Calculated properties

Calculations on a neutral Sr vacancy in SrGa2 (space group P6/mmm) (24-atom cell) with DFT (PBEsol) yield a D(E) averaged from about 0.4 eV below to about 0.4 eV above E$_{F}$ of 0.536 states/eV per atom.

Calculations on rhombohedral PtTe (space group R$\bar{3}$m, rhombohedral) with rev-vdW-DF2 yield a D(E) averaged from about 0.4 eV below to about 0.4 eV above E$_{F}$ of 0.469 states/eV per atom.

With r2SCAN+rVV10, we obtain for alpha-SnO a D(E) averaged from about 0.4 eV below to about 0.4 eV above E$_{F}$ of 0.026 states/eV per atom.

With r2SCAN+SOC, we obtain for a neutral Nb vacancy in Nb2MoN3 (space group Cmcm) (36-atom cell) a D(E) averaged from about 0.4 eV below to about 0.4 eV above E$_{F}$ of 0.212 states/eV per atom.

With GFN1-xTB (tight binding), we obtain for chlorine substituting for selenium in hexagonal NbWS$_{2}$Se$_{2}$ (space group P$\bar{6}$m2, hexagonal) (with 12.5% chlorine) a D(E) averaged from about 0.4 eV below to about 0.4 eV above E$_{F}$ of 0.421 states/eV per atom.

With SCAN, we obtain for a neutral H interstitial in ScTaB4 (space group Pmmm) (24-atom cell) a D(E) averaged from about 0.4 eV below to about 0.4 eV above E$_{F}$ of 0.134 states/eV per atom.

Calculations on tantalum substituting for hafnium in trigonal LiYHfZr (space group P3m1, trigonal) (with 25% tantalum) with rSCAN yield a D(E) averaged from about 0.4 eV below to about 0.4 eV above E$_{F}$ of 1.014 states/eV per atom.

With r2SCAN meta-GGA, we obtain for rhombohedral CdMnSSe (space group R3m, rhombohedral) a D(E) averaged from about 0.4 eV below to about 0.4 eV above E$_{F}$ of 0.028 states/eV per atom and a maximum atom-resolved spin moment of 4.322 Bohr magnetons.

With optB88-vdW, we obtain for trigonal ordered Ta$_{0.25}$Nb$_{0.75}$SSe (space group P3m1, trigonal) (remark: doubtful) a D(E) averaged from about 0.4 eV below to about 0.4 eV above E$_{F}$ of 0.687 states/eV per atom.

Calculations on tetragonal Co$_{2}$HfSi$_{2}$ (space group I4/mmm, tetragonal) with DFT-LDA yield a D(E) averaged from about 0.4 eV below to about 0.4 eV above E$_{F}$ of 0.553 states/eV per atom.

With PBE+D3(BJ), we obtain for a neutral sulfur monovacancy (site 1 of 2) in trigonal ordered NbSSe$_{0.5}$Te$_{0.5}$ (space group P3m1, trigonal) (24 atoms/cell) (remark: doubtful) a D(E) averaged from about 0.4 eV below to about 0.4 eV above E$_{F}$ of 0.702 states/eV per atom.

Calculations on trigonal Ti$_{3}$CN$_{2}$ (space group P$\bar{3}$m1, trigonal) with DFT (PBEsol) yield a D(E) averaged from about 0.4 eV below to about 0.4 eV above E$_{F}$ of 0.366 states/eV per atom.